Computed values

Formula	Space group	Functional	Remark	Result
Cr3V5	P4/mmm, #123	r2SCAN meta-GGA	-	spontaneous magnetization 0.13 T; spin polarization at the Fermi level -40 %
La4NNi2	C2/m, #12	r2SCAN meta-GGA	-	C11 62.3 GPa; C12 37.2 GPa; C13 34.6 GPa; C22 81.7 GPa; C23 52.8 GPa; C33 93.2 GPa
Cl6K2PbSn	R3, #146	r²SCAN with spin–orbit coupling	-	SOC-induced valence-band spin splitting 21 meV; valence-band spin-splitting strength αv 0.31 eV Å; CB spin splitting 250 meV; spin-splitting coefficient α for conduction electrons 1.2 eV Å
NNd3S3	Pnma, #62	r²SCAN shifted to the HSE06 gap	4f levels left out	calculated absorption threshold measured from the band-gap energy 0.59 eV; photon energy at which the direct absorption coefficient reaches 10 μm⁻¹ 3.23 eV; direct absorption coefficient at 589 nm 0.00 per μm; ideal solar cell efficiency η (thickness L = 0.5 μm, direct absorption) 9.3 %